Within DFT-r2SCAN, Au1 Rh2 Sr6 [P-31m] is found to have an interband ε2 averaged over 800–2500 nm of 24.